Simulation summary

Compound & Space group & Case & Method & Hole effective mass (harmonic mean over directions) [m_0] \\
\hline
BaSrZr2O6 & Amm2, no. 38 & +1.5% uniaxial strain along [010] & DFT-LDA & 1.264 \\